First-principles data

r2SCAN gives VPt2Al3 [R-3m] (remark: the magnetic order is undecided) a net moment of 0.15 μB/atom.

r2SCAN gives Li2B3O4N [Cmc2_1] a volume of 6.7 Å³/atom.

r²SCAN+rVV10 predicts that the cobalt palladium tantalum selenide Co2PdTa4Se12 [C2/m] has a density of 7.75 g/cm³, a cohesive energy of 4.99 eV/atom and a states at Fermi level of 0.05 per eV per atom.

HSE06 predicts that the magnesium manganese oxide Mg3MnO4 [R-3m] has a largest atomic moment of 4.22 μB, a magnetisation of 0.00 T and a lead of parallel spins over the best other order of -65 meV per magnetic atom.

r2SCAN gives In2Ge3N4 [P21/m] a volume of 15.3 Å³/atom.

r2SCAN gives a (11-20) slab of manganese silicide Mn3Si [P6_3/mmc] a surface energy of 1.86 J/m2.

r2SCAN predicts that Ba2PF [Pnma] has a volume of 33.6 Å³/atom.

r2SCAN gives TcPd5 [C2/m] a net moment of 0.00 μB/atom.